## Ba-Ca-Zn-Sn compound BaCaZn<sub>2</sub>Sn<sub>2</sub> in Imm2, orthorhombic
DFT-PBEsol results
average nearest-neighbor distance around Ca (CN = 12): 3.471 Å